HfSiO4(010) surface (Cmmm, #65), 13.0 Å thick film by DFT (PBE) → conduction band minimum below the vacuum level 5.9 eV
Al2Ga3P4As (Cm, #8) by MACE-MPA-0 (machine-learned potential) → formation energy -0.5 eV/atom
ZnCa2N2(110) surface (I4/mmm, #139), 10.0 Å thick film by DFT (PBEsol) → surface energy 0.7 J/m2
Mg2SSe (P4/mmm), (110) surface, 13.3 Å film by DFT (r2SCAN) → average nearest-neighbor distance 2.606 Å, separation of the film's two opposite outermost atomic planes 11.09 Å, minimum atomic pair distance r_min 2.490 Å
o-HfO2 (Pca21, #29), N-for-O substitution (3-fold site), 1 out of 16 by HSE06@PBE → calculated largest gap near E_F 2.837 eV, calculated ε(lowest unoccupied) − ε(highest occupied) 2.651 eV, total spin moment m_s of the cell 1 μ_B, maximum local spin moment 0.264 μ_B [expt.: undoped HfO2 (monoclinic, P21/c): band gap = 5.7 eV]
PtSnS3Se (Pm, #6), freestanding sheet, 1-layer slab by DFT-LDA → reciprocal of the direction-averaged inverse hole effective mass 0.491 m₀
Al3P2As (Imm2), (100) surface, 11.8 Å film by WC → E_vac − E_VBM 5.6 eV
BiLi9Sb2 (Immm, #71) by vdW-DF2 (remark: doubtful) → electron band mass 0.36 m₀
Ga3AlTe2SeS (P3m1, #156) by vdW-DF-cx (remark: doubtful: it includes the strain energy of another functional's geometry) → ΔH_mix relative to Ga4Te2SeS (P3m1) and Al4Te2SeS (P3m1) 14.66 meV atom⁻¹
InScYN3 (I4mm, #107) by DFT (PBEsol) → lattice constant a 3.309 Å, c 14.01 Å
MgGeN2(11-20) surface (R3m, #160), 6.4 Å thick film by DFT (PBEsol) → E_vac − E_VBM 5.1 eV
TiZrTe3Se, freestanding sheet by DFT (PBEsol) → average nearest-neighbor distance 2.699 Å, thickness t measured between outermost atomic centres 3.742 Å, lattice constant a 7.362 Å, lattice parameter b 12.80 Å, average distance d_avg from Se to the 3 nearest atoms 2.586 Å, average distance d_avg from Te to the 3 nearest atoms 2.824 Å